Compound; Symmetry; Theory; Remark; Result
Y3Mg3CuZnGa; P-6; r²SCAN; -; "mean Bader charge (Y) 1.50 e; mean Bader charge (Mg) 1.26 e; mean Bader charge (Cu) -3.16 e; mean Bader charge (Zn) -2.41 e; mean Bader charge (Ga) -2.70 e"
C2H8ClN5O; P-1; r2SCAN+rVV10; -; "elastic constant (C44) 4.6 GPa; elastic constant (C55) 8.1 GPa; elastic constant (C66) 1.3 GPa; elastic constant (C14) 1.5 GPa; elastic constant (C15) 5.3 GPa; elastic constant (C16) 1.3 GPa"
Na10O3Cl4; I4/mmm; r²SCAN; -; "mean Bader charge (Na) 0.85 e; mean Bader charge (O) -1.61 e; mean Bader charge (Cl) -0.93 e"
Tl2MnFeCl6; C2/m; r2SCAN+U+rVV10; -; "energy above hull 16 meV/atom; density 5.03 g/cm³; formation energy with spin-orbit coupling -1.300 eV/atom"
LaCm3(PO4)4; Cm; r²SCAN; -; "field gradient Vzz (La) -7.26 ×10²¹ V/m²; field gradient's asymmetry (La) 0.33; quadrupole coupling size (La) 36.2 MHz; highest NQR line (La) 7.67 MHz"
NiLi2Na2F6; P-31m; r2SCAN+U; -; "electron density of states mass 20 m_e; effective density of conduction states at 300 K 2.2e+21 per cm³; distance to the next conduction band of its spin 0.00 eV; distance to the conduction bottom of the other spin 0.81 eV; hole mass 49 m_e; hole density of states mass 29 m_e"
ZrCoSr2O6; Fm-3m; r2SCAN+U; -; electron effective mass 3.30 electron masses
C7H5NdO7S; P-1; r2SCAN+rVV10; -; "hole mass (at 13° from b) 5.8 m_e; hole mass (at 19° from a) 11 m_e; hole mass (at 17° from the normal to the ab plane) 26 m_e"
Rb8At3Br4; C2/m; r2SCAN+rVV10; -; electrons outside the atoms per formula unit 0.47
Fe5MoHf2B2; P4/mbm; r²SCAN; -; states at Fermi level with spin-orbit coupling 0.30 per eV per atom
YLiSe2; R-3m; r²SCAN; -; electron effective mass 0.47 electron masses
K3B5O10H2; Fdd2; r²SCAN; -; "electrons per atom (filled shells, O 2p) 5.0; band centre from the valence band top (filled shells, O 2p) -2.70 eV"
BaAg2GaF8; P-1; HSE; -; calculated least direct gap 0.81 eV
C2H8AuClN4S2; C2/c; r2SCAN+rVV10; -; formation energy -0.32 eV per atom
K3Sb2; C2/c; r2SCAN+rVV10; -; resistivity times mean free path along worst axis 63.0 ×10⁻¹⁶ Ω m²
Ga2Ca5As6; Pbam; r²SCAN; -; "mean Bader charge (Ca) 1.43 e; mean Bader charge (Ga) 0.53 e; mean Bader charge (As) -1.37 e"
AgMnAuO4; Imma; r2SCAN+U; -; "shear modulus 30.0 GPa; Young's modulus 83.6 GPa; Poisson ratio 0.39; density 7.97 g/cm³; hydrostatic bulk modulus 127 GPa; universal anisotropy index 2.6"
Ag7Sn; Fm-3m; r²SCAN; -; calculated band gap with spin-orbit coupling 0.00 eV
Nb4SrO6; P4/mmm; r²SCAN; -; "interband ε2 (0.5 eV) 13; interband ε2 (0.75 eV) 19; interband ε2 (1 eV) 17; interband ε2 (1.25 eV) 19; interband ε2 (1.5 eV) 13; interband ε2 (2 eV) 13"
In3PtNi2Y3; P-62m; r²SCAN; -; volume 20.8 Å³ per atom
BaCuF5; Immm; r²SCAN; -; r2SCAN gap without the coupling 0.39 eV
Cs2VCl4; I4/mmm; r2SCAN+U+rVV10; -; "electron density of states mass 3.6 m_e; effective density of conduction states at 300 K 1.7e+20 per cm³; distance to the next conduction band of its spin 0.23 eV; hole mass 26 m_e; hole density of states mass 21 m_e; effective density of valence states at 300 K 2.4e+21 per cm³"
BaGaB4O8(OH)·H2O; C2/c; r²SCAN; -; "electron density of states mass 0.56 m_e; effective density of conduction states at 300 K 1.1e+19 per cm³; distance to the next conduction band 0.27 eV; hole mass 22 m_e; hole density of states mass 16 m_e; effective density of valence states at 300 K 1.6e+21 per cm³"
MgZrPt4Zn2; P4/mmm; r²SCAN; -; "field gradient Vzz (Mg) 0.43 ×10²¹ V/m²; field gradient's asymmetry (Mg) 0.00; quadrupole coupling size (Mg) 2.08 MHz; highest NQR line (Mg) 0.624 MHz; field gradient Vzz (Zr) 1.82 ×10²¹ V/m²; field gradient's asymmetry (Zr) 0.00"
Bi3Ag3GeS8; R-3m; r²SCAN; -; bulk modulus 61 GPa
HgIn2Te2Se2; P1; r2SCAN+rVV10; -; distance to the next valence band 0.05 eV
Ru2Si3; Pbcn; r2SCAN shifted to the HSE06 gap; -; "refractive index at long wavelengths 4.14; electronic permittivity 17.1; refractive index at 589 nm 5.46; birefringence at long wavelengths 0.240; birefringence at 589 nm 0.253; onset of direct absorption at 1 per μm 1.77 eV"
Al7La2; P-3m1; r²SCAN; -; "mean Bader charge (La) 1.20 e; mean Bader charge (Al) -0.34 e"
Pt5NiSc4; C2/m; r²SCAN; -; "mean Bader charge (Sc) 1.69 e; mean Bader charge (Ni) 0.00 e; mean Bader charge (Pt) -1.35 e"
GdFe6Sn6; Cmcm; r²SCAN; metallic, and in good metals electrons carry most of the heat; "bulk over shear modulus 1.58; longitudinal sound speed 4.62 km/s; transverse sound speed 2.71 km/s; mean sound speed 3.00 km/s; Debye temperature 343 K; minimum lattice thermal conductivity 0.82 W/(m K)"
BaSi6N8; Imm2; r²SCAN; -; "bulk over shear modulus 1.49; longitudinal sound speed 9.17 km/s; transverse sound speed 5.45 km/s; mean sound speed 6.04 km/s; Debye temperature 786 K; minimum lattice thermal conductivity 2.1 W/(m K)"
GdLa7O12; I2_12_12_1; r²SCAN; -; "hole mass (along b) 7.5 m_e; hole mass (along a) 8.7 m_e; hole mass (along c) 9.0 m_e"